compound  symmetry  system  theory  remark  result
CGe3  P21/m  -  PET-OMAD-S (machine-learned potential)  without LO-TO splitting  top optical phonon 674 cm-1
hcp Fe  -  +1.12% shear deformation between [1-100] and [11-20]  r2SCAN  -  density of states within about 0.2 eV of the Fermi level 1.115 states/eV per atom; mean Fermi velocity 3.980 10⁵ m/s
MoNbSe6Sn  P3m1  under 4 GPa  SCAN  -  density of states within about 0.2 eV of the Fermi level 0.369 states/eV per atom
CrCuFe2Ti4  R3m  -  r2SCAN  -  computed band gap 0.00 eV
Cl4Hf  P2/c  -  HSE06@PBE  -  computed band gap 5.45 eV
BP2Sc  P-3m1  -  PBE+D3(BJ)  -  density 3.531 g/cm³; mean distance to the nearest neighbour 2.160 Å; lattice constant a 3.218 Å; lattice constant c 12.34 Å; mean distance from the Sc site to its first shell of neighbours 2.568 Å
ordered Sn1.5Ge0.5SiN4  Pm  -  HSE06@PBE  -  computed smallest direct gap 2.521 eV
ordered Sc0.75Al0.25N  Pmmm  -  r2SCAN  without LO-TO splitting  top optical phonon 699 cm-1